TASK run on interstitial H near the interface of pseudomorphic Ge on Si(001), 7.3 Å into the Ge from interface 1, bonded to 2 Ge at charge +1, bonded to 1 Ge at charge -1 (remark: one site in one model; one charge is only metastable; the same calculation in HSE06 missed its lab check) finished: E(+1/-1) − EV, with EV of Ge = -0.03 eV